At the GGA-PBE level, tetragonal Ir2V2Ti3Si (space group P-4m2) shows a density ρ of 9.41 g cm⁻³, a decomposition energy ΔEd (compound minus competing phases) of 144 meV per atom, a cohesive energy (E_coh) of 6.30 eV per atom and a N(EF) of 0.63 per eV per atom. At the r²SCAN level, orthorhombic Mo3TaB2C2 (space group Amm2) shows a density ρ of 10.15 g cm⁻³, a cohesive energy (E_coh) of 7.02 eV per atom and a N(EF) of 0.25 per eV per atom.